Computed values

Formula & Symmetry & Method & Result \\
\hline
In$_{2}$Pd$_{6}$Pt & Fmmm & r2SCAN & interband contribution to ε$_{2}$ at 0.5 eV 51; interband contribution to ε$_{2}$ at 0.75 eV 38; interband contribution to ε$_{2}$ at 1 eV 34; interband contribution to ε$_{2}$ at 1.25 eV 27; interband contribution to ε$_{2}$ at 1.5 eV 23; interband contribution to ε$_{2}$ at 2 eV 15 \\
Y4PtIn3 & P4/mmm & r2SCAN & interband contribution to ε$_{2}$ at 3 eV 11; interband contribution to ε$_{2}$ at 5 eV 7.9 \\
Ba2Rh2Ga3 & C2/m & r2SCAN & interband contribution to ε$_{2}$ at 3 eV 12; interband contribution to ε$_{2}$ at 5 eV 5.2 \\
Zr4IrZn3 & Pmmm & r2SCAN & interband contribution to ε$_{2}$ at 3 eV 13; interband contribution to ε$_{2}$ at 5 eV 9.9 \\
AuGe$_{3}$La$_{2}$Ni$_{4}$ & P-4m2 & r2SCAN & interband contribution to ε$_{2}$ at 0.5 eV 70; interband contribution to ε$_{2}$ at 0.75 eV 35; interband contribution to ε$_{2}$ at 1 eV 28; interband contribution to ε$_{2}$ at 1.25 eV 19; interband contribution to ε$_{2}$ at 1.5 eV 19; interband contribution to ε$_{2}$ at 2 eV 17 \\
As$_{2}$Ca$_{2}$CuNi & P-6m2 & r2SCAN & interband contribution to ε$_{2}$ at 3 eV 8.9; interband contribution to ε$_{2}$ at 5 eV 6.3 \\
GaPt$_{2}$Sc & I4/mmm & r2SCAN & interband contribution to ε$_{2}$ at 0.5 eV 46; interband contribution to ε$_{2}$ at 0.75 eV 46; interband contribution to ε$_{2}$ at 1 eV 61; interband contribution to ε$_{2}$ at 1.25 eV 52; interband contribution to ε$_{2}$ at 1.5 eV 37; interband contribution to ε$_{2}$ at 2 eV 20 \\
CaLaMg & I4mm & r2SCAN & interband contribution to ε$_{2}$ at 0.5 eV 64; interband contribution to ε$_{2}$ at 0.75 eV 73; interband contribution to ε$_{2}$ at 1 eV 40; interband contribution to ε$_{2}$ at 1.25 eV 27; interband contribution to ε$_{2}$ at 1.5 eV 21; interband contribution to ε$_{2}$ at 2 eV 12 \\
Au$_{3}$Ba$_{2}$Bi$_{4}$Mg & P-4m2 & r²SCAN+rVV10 & interband contribution to ε$_{2}$ at 0.5 eV 21; interband contribution to ε$_{2}$ at 0.75 eV 20; interband contribution to ε$_{2}$ at 1 eV 10; interband contribution to ε$_{2}$ at 1.25 eV 13; interband contribution to ε$_{2}$ at 1.5 eV 19; interband contribution to ε$_{2}$ at 2 eV 18 \\
SbSnTe$_{4}$ & C2/m & r²SCAN+rVV10 & interband contribution to ε$_{2}$ at 3 eV 15; interband contribution to ε$_{2}$ at 5 eV 4.0 \\
CrW$_{2}$ & Cmcm & r2SCAN & interband contribution to ε$_{2}$ at 0.5 eV 68; interband contribution to ε$_{2}$ at 0.75 eV 48; interband contribution to ε$_{2}$ at 1 eV 36; interband contribution to ε$_{2}$ at 1.25 eV 32; interband contribution to ε$_{2}$ at 1.5 eV 34; interband contribution to ε$_{2}$ at 2 eV 28 \\
Au$_{2}$GeSiY$_{2}$ & P3m1 & r2SCAN & interband contribution to ε$_{2}$ at 3 eV 9.8; interband contribution to ε$_{2}$ at 5 eV 9.7 \\
Pt$_{2}$YZn$_{4}$ & P4$_{2}$/mnm & r2SCAN & interband contribution to ε$_{2}$ at 3 eV 12; interband contribution to ε$_{2}$ at 5 eV 5.4 \\
As$_{5}$FY$_{6}$ & C2/m & r2SCAN & interband contribution to ε$_{2}$ at 3 eV 7.6; interband contribution to ε$_{2}$ at 5 eV 8.2 \\
Al$_{2}$RuSc$_{5}$ & Pbam & r2SCAN & interband contribution to ε$_{2}$ at 3 eV 14; interband contribution to ε$_{2}$ at 5 eV 7.1 \\
Nb4C2PS & P-6m2 & r2SCAN & interband contribution to ε$_{2}$ at 3 eV 12; interband contribution to ε$_{2}$ at 5 eV 12 \\
SmMnSi & P4/nmm & r2SCAN & interband contribution to ε$_{2}$ at 3 eV 11; interband contribution to ε$_{2}$ at 5 eV 9.9 \\
Pt$_{3}$Sc$_{2}$Zn$_{2}$ & C2/m & r2SCAN & interband contribution to ε$_{2}$ at 3 eV 9.2; interband contribution to ε$_{2}$ at 5 eV 13 \\
Cr$_{3}$IrN & Pm-3m & r2SCAN & interband contribution to ε$_{2}$ at 0.5 eV 44; interband contribution to ε$_{2}$ at 0.75 eV 53; interband contribution to ε$_{2}$ at 1 eV 38; interband contribution to ε$_{2}$ at 1.25 eV 33; interband contribution to ε$_{2}$ at 1.5 eV 30; interband contribution to ε$_{2}$ at 2 eV 24 \\
CaPt$_{5}$Si$_{2}$ & Immm & r2SCAN & interband contribution to ε$_{2}$ at 3 eV 12; interband contribution to ε$_{2}$ at 5 eV 6.2 \\
CaIr$_{2}$Zn$_{3}$ & Cmcm & r2SCAN & interband contribution to ε$_{2}$ at 3 eV 7.4; interband contribution to ε$_{2}$ at 5 eV 8.0 \\
La2Au2Sn & P4/mbm & r2SCAN & interband contribution to ε$_{2}$ at 0.5 eV 45; interband contribution to ε$_{2}$ at 0.75 eV 35; interband contribution to ε$_{2}$ at 1 eV 33; interband contribution to ε$_{2}$ at 1.25 eV 32; interband contribution to ε$_{2}$ at 1.5 eV 25; interband contribution to ε$_{2}$ at 2 eV 18 \\
PS$_{3}$Ti$_{3}$ & I4$_{1}$32 & r2SCAN & interband contribution to ε$_{2}$ at 0.5 eV 79; interband contribution to ε$_{2}$ at 0.75 eV 59; interband contribution to ε$_{2}$ at 1 eV 27; interband contribution to ε$_{2}$ at 1.25 eV 15; interband contribution to ε$_{2}$ at 1.5 eV 11; interband contribution to ε$_{2}$ at 2 eV 10 \\
CaPd2In2 & P21/m & r2SCAN & interband contribution to ε$_{2}$ at 0.5 eV 60; interband contribution to ε$_{2}$ at 0.75 eV 35; interband contribution to ε$_{2}$ at 1 eV 21; interband contribution to ε$_{2}$ at 1.25 eV 20; interband contribution to ε$_{2}$ at 1.5 eV 18; interband contribution to ε$_{2}$ at 2 eV 12 \\